r2SCAN meta-GGA predicts that an In atom (bonded to 5 O at 2.08 to 2.17 Å) in amorphous In-Ga-Zn-O (In:Ga:Zn = 2:2:1) (undefected host, quenched structure no. 6) (remark: such values missed their lab check, which had only other elements; a learned potential made the glass) has a C_Q (e²qQ/h) of ¹¹⁵In of 178 MHz and an electric-field-gradient (EFG) asymmetry η of 0.48. HSE06 on r²SCAN geometries predicts that an In atom (bonded to 6 O; 3.94 Å from the defect) at interstitial H (charge -1; as H on metal; nearest metals Zn at 1.6 Å, Zn at 1.8 Å, In at 2.7 Å, In at 2.7 Å and Zn at 3.2 Å) in amorphous InGaZnO4 (remark: such values missed their lab check, which had only other elements; a learned potential made the glass; usually not the lowest form at this charge; includes a lasting rearrangement of the glass) has a C_Q (e²qQ/h) of ¹¹⁵In of -119 MHz. r²SCAN with semicore states predicts that an In atom (bonded to 5 O at 2.08 to 2.23 Å) in amorphous In-Ga-Zn oxide (In:Ga:Zn = 5:1:3) (defect-free, quenched sample 1) (remark: such values missed their lab check, which had only other elements; a learned potential made the glass) has a C_Q (e²qQ/h) of ¹¹⁵In of -170 MHz. LAK on r²SCAN geometries predicts that an In atom (bonded to 4 O; to 5 O without the defect; 2.47 Å from the defect) at an O vacancy (charge +2; the missing O was bonded to 2 In and 2 Zn; nearest metals In at 2.2 Å, Zn at 2.3 Å, Zn at 2.4 Å, In at 2.5 Å and In at 3.4 Å) in amorphous In-Ga-Zn-O (In:Ga:Zn = 4:2:3) (remark: such values missed their lab check, which had only other elements; a learned potential made the glass) has a C_Q (e²qQ/h) of ¹¹⁵In of -203 MHz. r2SCAN meta-GGA gives an In atom (bonded to 5 O; 3.07 Å from the defect) at interstitial H (charge +1; as a hydroxyl; nearest metals In at 2.4 Å, In at 2.5 Å, In at 2.6 Å, Ga at 3.1 Å and In at 3.1 Å) in amorphous In-Ga-Zn oxide (In:Ga:Zn = 3:1:1) (remark: such values missed their lab check, which had only other elements; a learned potential made the glass) a C_Q (e²qQ/h) of ¹¹⁵In of -212 MHz and an electric-field-gradient (EFG) asymmetry η of 0.62. r2SCAN meta-GGA predicts that an In atom (bonded to 6 O; 3.81 Å from the defect) at interstitial H (charge -1; as a hydroxyl; nearest metals Zn at 2.4 Å, Zn at 2.5 Å, In at 2.5 Å, In at 2.6 Å and In at 2.7 Å) in amorphous oxide of In and Zn in the atomic ratio 1:1 (remark: such values missed their lab check, which had only other elements; a learned potential made the glass; it may ionize in a larger cell; metals trap two of the electrons, and in HSE06 such forms are almost never as stable as charge +1; includes a lasting rearrangement of the glass) has a C_Q (e²qQ/h) of ¹¹⁵In of 227 MHz and an electric-field-gradient (EFG) asymmetry η of 0.63. r2SCAN meta-GGA predicts that an In atom (neighbours O at 2.11, 2.14, 2.14, 2.16 and 2.35 Å; nearest metal Ga at 2.97 Å; 2.27 Å from the defect) at an O vacancy (charge +2; the missing O was bonded to 1 In, 1 Ga and 1 Zn; nearest metals Zn at 1.7 Å, Ga at 2.0 Å, In at 2.3 Å, Ga at 2.6 Å and Ga at 2.8 Å) in amorphous In-Ga-Zn-O (In:Ga:Zn = 1:3:2) (remark: such values missed their lab check, which had only other elements; a learned potential made the glass) has a C_Q (e²qQ/h) of ¹¹⁵In of 143 MHz and an electric-field-gradient (EFG) asymmetry η of 0.80. r2SCAN meta-GGA gives an In atom (bonded to 6 O at 2.08 to 2.42 Å) in amorphous oxide of In and Ga in the atomic ratio 2:1 (undefected host, quenched structure no. 1) (remark: such values missed their lab check, which had only other elements; a learned potential made the glass) a C_Q (e²qQ/h) of ¹¹⁵In of 336 MHz and an electric-field-gradient (EFG) asymmetry η of 0.17. r2SCAN meta-GGA gives an In atom (bonded to 5 O; 3.12 Å from the defect) at interstitial H (charge -1; as a hydroxyl; nearest metals Zn at 2.5 Å, Ga at 2.8 Å, In at 2.8 Å, In at 3.0 Å and In at 3.0 Å) in amorphous In-Ga-Zn-O (In:Ga:Zn = 2:1:1) (remark: such values missed their lab check, which had only other elements; a learned potential made the glass; it may ionize in a larger cell; metals trap two of the electrons, and in HSE06 such forms are almost never as stable as charge +1; the sign means little, as η is near 1) a C_Q (e²qQ/h) of ¹¹⁵In of -148 MHz and an electric-field-gradient (EFG) asymmetry η of 0.90. LAK on r²SCAN geometries gives an In atom (bonded to 5 O; 3.67 Å from the defect) at an O vacancy (charge +2; the missing O was bonded to 3 In and 1 Zn; nearest metals In at 2.0 Å, In at 2.2 Å, In at 2.6 Å, Zn at 2.8 Å and Zn at 2.9 Å) in amorphous oxide of In and Zn in the atomic ratio 1:3 (remark: such values missed their lab check, which had only other elements; a learned potential made the glass; includes a lasting rearrangement of the glass) a C_Q (e²qQ/h) of ¹¹⁵In of 197 MHz. r2SCAN meta-GGA gives an In atom (bonded to 5 O; 3.97 Å from the defect) at interstitial H (charge -1; as H on metal; nearest metals In at 1.9 Å, In at 2.0 Å, In at 2.8 Å, In at 2.8 Å and In at 3.3 Å) in amorphous In2O3 (remark: such values missed their lab check, which had only other elements; a learned potential made the glass; usually not the lowest form at this charge) a C_Q (e²qQ/h) of ¹¹⁵In of 180 MHz and an electric-field-gradient (EFG) asymmetry η of 0.84. r2SCAN meta-GGA predicts that an In atom (bonded to 6 O and 1 H; to 6 O without the defect; 2.00 Å from the defect) at interstitial H (charge -1; as H on metal; nearest metals In at 1.8 Å, In at 2.0 Å, Ga at 2.8 Å, In at 3.0 Å and Ga at 3.1 Å) in amorphous oxide of In and Ga in the atomic ratio 3:1 (remark: such values missed their lab check, which had only other elements; a learned potential made the glass; usually not the lowest form at this charge) has a C_Q (e²qQ/h) of ¹¹⁵In of -249 MHz and an electric-field-gradient (EFG) asymmetry η of 0.46. r2SCAN meta-GGA predicts that an In atom (bonded to 6 O; 2.66 Å from the defect) at an O vacancy holding two H (charge +2; as one H on metal and a hydroxyl; the missing O was bonded to 3 In; nearest metals In at 1.8 Å, In at 2.3 Å, In at 2.3 Å, In at 3.2 Å and In at 3.6 Å) in amorphous In-Ga-Zn oxide (In:Ga:Zn = 10:1:1) (remark: such values missed their lab check, which had only other elements; a learned potential made the glass) has a C_Q (e²qQ/h) of ¹¹⁵In of 157 MHz and an electric-field-gradient (EFG) asymmetry η of 0.57. LAK on r²SCAN geometries gives an In atom (bonded to 6 O; 3.41 Å from the defect) at interstitial H (charge +1; as a hydroxyl; nearest metals Ga at 2.5 Å, Ga at 2.7 Å, In at 2.7 Å, In at 2.7 Å and Ga at 2.8 Å) in amorphous oxide of In and Ga in the atomic ratio 1:1 (remark: such values missed their lab check, which had only other elements; a learned potential made the glass) a C_Q (e²qQ/h) of ¹¹⁵In of 72 MHz. LAK on r²SCAN geometries predicts that an In atom (bonded to 5 O; 3.87 Å from the defect) at an O vacancy (charge 0; the missing O was bonded to 2 In and 2 Ga; nearest metals In at 2.1 Å, In at 2.1 Å, Ga at 2.1 Å, Ga at 2.4 Å and In at 3.5 Å) in amorphous In-Ga-Zn-O (In:Ga:Zn = 3:2:1) (remark: such values missed their lab check, which had only other elements; a learned potential made the glass) has a C_Q (e²qQ/h) of ¹¹⁵In of 279 MHz. HSE06 on r²SCAN geometries predicts that an In atom (bonded to 6 O; 3.75 Å from the defect) at interstitial H (charge +1; as a hydroxyl; nearest metals Ga at 2.4 Å, Zn at 2.8 Å, In at 2.8 Å, In at 3.4 Å and In at 3.5 Å) in amorphous In-Ga-Zn oxide (In:Ga:Zn = 2:3:1) (remark: such values missed their lab check, which had only other elements; a learned potential made the glass) has a C_Q (e²qQ/h) of ¹¹⁵In of -325 MHz. r2SCAN meta-GGA gives an In atom (bonded to 6 O; 2.71 Å from the defect) at interstitial H (charge -1; as a hydroxyl; nearest metals Zn at 2.2 Å, In at 2.5 Å, In at 2.7 Å, Ga at 3.3 Å and Ga at 3.3 Å) in amorphous In-Ga-Zn-O (In:Ga:Zn = 3:1:2) (remark: such values missed their lab check, which had only other elements; a learned potential made the glass; the structure isn't a minimum in HSE06; it may ionize in a larger cell; metals trap two of the electrons, and in HSE06 such forms are almost never as stable as charge +1; includes a lasting rearrangement of the glass) a C_Q (e²qQ/h) of ¹¹⁵In of -211 MHz and an electric-field-gradient (EFG) asymmetry η of 0.36. HSE06 on r²SCAN geometries gives an In atom (bonded to 5 O; 3.64 Å from the defect) at an O vacancy (charge +2; the missing O was bonded to 1 Ga and 3 Zn; nearest metals Zn at 1.8 Å, Zn at 2.3 Å, Zn at 2.3 Å, Ga at 2.3 Å and Ga at 3.2 Å) in amorphous In-Ga-Zn-O (In:Ga:Zn = 1:1:4) (remark: such values missed their lab check, which had only other elements; a learned potential made the glass; includes a lasting rearrangement of the glass) a C_Q (e²qQ/h) of ¹¹⁵In of 215 MHz. HSE06 on r²SCAN geometries predicts that an In atom (bonded to 6 O; 3.59 Å from the defect) at an O vacancy holding two H (charge +2; as one H on metal and a hydroxyl; the missing O was bonded to 1 In, 1 Ga and 2 Zn; nearest metals Zn at 1.8 Å, Zn at 2.0 Å, Ga at 2.2 Å, In at 2.9 Å and Zn at 3.3 Å) in amorphous In-Ga-Zn-O (In:Ga:Zn = 2:1:2) (remark: such values missed their lab check, which had only other elements; a learned potential made the glass; the sign means little, as η is near 1) has a C_Q (e²qQ/h) of ¹¹⁵In of 143 MHz.